Computed values

| formula | system | functional | remark | result |
|---|---|---|---|---|
| a-In–Ga–Zn–O with cation ratio In:Ga:Zn = 2:3:1 | Ga atom (bonded to 4 O; 3.17 Å from the defect) at interstitial H (charge -1; as a hydroxyl; nearest metals Ga at 2.3 Å, In at 2.7 Å, In at 2.8 Å, In at 3.1 Å and Ga at 3.2 Å) | HSE06 on r2SCAN geometries | such values missed their lab check; a learned potential made the glass; it may ionize in a larger cell; metals trap two of the electrons, and in HSE06 such forms are almost never as stable as charge +1 | nuclear quadrupole coupling constant C_Q of ⁷¹Ga -24.9 MHz |
| a bilayer of WSSe (Se-W-S from the bottom) on WSSe (S-W-Se from the bottom) midway between AbA BcB and AbA CaC stacking | under a vertical pressure of 1 GPa, sites lettered from the bottom, anions in capitals | rev-vdW-DF2 | not checked against measurements; sensitive to the choice of valence shells | ΔH relative to AbA BcB 20.45 meV per unit cell; interlayer distance between facing atomic planes 3.220 Å |